DFT results

Within r2SCAN, monoclinic Zn2HfO4 [C2/m, no. 12] is found to have a second-order elastic constant C11 of 149 GPa, a second-order elastic constant C12 of 75.8 GPa, a second-order elastic constant C13 of 119 GPa, a second-order elastic constant C22 of 296 GPa, a second-order elastic constant C23 of 111 GPa and a second-order elastic constant C33 of 201 GPa. Within r2SCAN, monoclinic SrSi7N10 [Pc, no. 7] is found to have a second-order elastic constant C44 of 86.7 GPa, a second-order elastic constant C55 of 110 GPa, a second-order elastic constant C66 of 112 GPa, a second-order elastic constant C15 of -16.5 GPa, a second-order elastic constant C25 of -16.3 GPa and a second-order elastic constant C35 of -15.4 GPa. Within r²SCAN+rVV10, Rb2Li2ThTe4 [C2/m] is found to have a second-order elastic constant C11 of 49.7 GPa, a second-order elastic constant C12 of 12.4 GPa, a second-order elastic constant C13 of 15.5 GPa, a second-order elastic constant C22 of 51.6 GPa, a second-order elastic constant C23 of 15.6 GPa and a second-order elastic constant C33 of 38.4 GPa. Within r2SCAN, orthorhombic Ba2ZnF6 [Cmce, no. 64] is found to have a second-order elastic constant C44 of 41.7 GPa, a second-order elastic constant C55 of 33.8 GPa and a second-order elastic constant C66 of 32.8 GPa. triclinic C28H28CuN2O8 [P-1, no. 2] was studied in r²SCAN+rVV10, where its second-order elastic constant C24 equals 1.6 GPa, its second-order elastic constant C25 equals -1.9 GPa, its second-order elastic constant C26 equals -4.4 GPa, its second-order elastic constant C34 equals -7.0 GPa, its second-order elastic constant C35 equals 2.1 GPa and its second-order elastic constant C36 equals 1.3 GPa. cubic Tm4Rh7Ge6 [Im-3m, no. 229] was studied in r2SCAN, where its second-order elastic constant C11 equals 258 GPa, its second-order elastic constant C12 equals 102 GPa and its second-order elastic constant C44 equals 98.3 GPa. Within r2SCAN, orthorhombic La3Pd4P4 [Immm, no. 71] is found to have a second-order elastic constant C11 of 174 GPa, a second-order elastic constant C12 of 70.2 GPa, a second-order elastic constant C13 of 74.5 GPa, a second-order elastic constant C22 of 203 GPa, a second-order elastic constant C23 of 91.1 GPa and a second-order elastic constant C33 of 203 GPa. Within r2SCAN, triclinic Ni7PdSi8 [P-1, no. 2] is found to have a second-order elastic constant C45 of 7.2 GPa, a second-order elastic constant C46 of -0.5 GPa and a second-order elastic constant C56 of -0.7 GPa.